| Compound | Symmetry | Case | Method | Result |
|---|---|---|---|---|
| tetragonal Co2Si2Zr | I4/mmm | vanadium on the zirconium site, 1-in-5 replacement | LDA | DOS near EF (about ±0.4 eV) 0.666 states/eV per atom; degree of spin polarisation around EF 0.81 %; net spin magnetisation per cell 0.163 μB; max. atomic spin moment ms 0.160 μB |
| orthorhombic HfSiW | Pnma | - | SOGGA | DOS near EF (about ±0.4 eV) 0.401 states/eV per atom |
| La2Ru2GeSi | P4mm | Al substituting for Si, 1 in 4 | vdW-DF2 | DOS near EF (about ±0.4 eV) 0.721 states/eV per atom |
| monoclinic N6YZr5 | C2/m | - | r²SCAN | DOS near EF (about ±0.4 eV) 0.300 states/eV per atom |